Calculated properties

Within DFT (LDA), tetragonal Al5NP4 in I-4, tetragonal is found to have a computed energy band gap of 1.4 eV.
The (010) surface of Co6Ga5Ge in Cmmm (6.0 Å film) was studied in DFT-HSE06 (remark: doubtful: it includes the strain energy of another functional's geometry), where its surface energy per unit area equals 1.0 J m⁻².
Within PBE0-1/3, K2ZnBr4 in P21/m is found to have a computed width of the largest electronic gap close to EF of 6.319 eV and a computed HOMO-LUMO energy gap ΔEHL of 6.319 eV.
The (100) surface of Pd3Cu7 in C2/m (12.9 Å film) was studied in DFT-r2SCAN, where its work function equals 4.4 eV.
A neutral Li interstitial in Sr2CdTeO6 in C2/m (30-atom cell, from the pure elements) was studied in DFT-PBEsol, where its defect formation enthalpy ΔHf equals 0.3 eV.
Within DFT-HSE06, the (100) surface of Sr2CuGaO3S in P4/nmm (5.8 Å film) (remark: doubtful: it includes the strain energy of another functional's geometry) is found to have a surface energy per unit area of 0.9 J m⁻².
A neutral Mg-on-Sn antisite in tetragonal Sn2YMg in P4/mmm, tetragonal (32-site supercell) was studied in HISS, where its average DOS within approximately ±0.4 eV of the Fermi level equals 0.391 states/eV per atom.
Within DFT-r2SCAN, Ba2Cu2SO3 in Fmmm is found to have a Debye temperature from elastic constants of 341.9 K.
Within HISS, the (100) facet of tetragonal Al2Cu4Ag in I4/mmm, tetragonal (slab thickness = 4.5 Å) (remark: doubtful: it includes the strain energy of another functional's geometry) is found to have a surface energy per unit area of 1.5 J m⁻².
Within r²SCAN+SOC, a Ca-on-K substitution in orthorhombic CdK2O2 in Pbcn, orthorhombic (on 1 of 16 sublattice sites) is found to have a substitution energy of -1.4 eV.
Within DFT-PBEsol, cubic ZnNaK2F6 in Fm-3m, cubic is found to have a bulk modulus of 45 GPa.
Within DFT (LDA), the (001) surface of Hf2NbC3 in I4/mmm (20.4 Å film) (remark: doubtful: it includes the strain energy of another functional's geometry) is found to have a surface energy per unit area of 2.1 J m⁻².